crystal & space group & functional & result \\
\hline
C$_9$H$_{18}$N$_2$O$_2$ & P-1 & r2SCAN+rVV10 & hole effective mass at 16° from the normal to the ac plane 7.9 mₑ; hole eff. mass (15° from a) 15 mₑ \\
InBe$_2$CsF$_8$ & C2/m & r2SCAN & hole effective mass along a direction 3° from [10−1] 10 mₑ; effective hole mass m$_h$ parallel to [101] 29 mₑ; effective mass of holes in the b direction 37 mₑ \\